Simulation summary

ωB97X-D3(BJ) gives the gas-phase addition of BCl3 to MoOCl3 to form Mo(BCl2O)Cl4 a B-Cl distance (broken bond, in the product) of 4.28 Å, a B-Cl Mayer bond order (broken bond, in the product) of 0.00, a Mo-Cl distance (new bond in the product) of 2.22 Å, a Mo-Cl Mayer bond order (new bond in the product) of 1.20, a B-O distance (new bond in the product) of 1.35 Å and a B-O Mayer bond order (new bond in the product) of 1.28.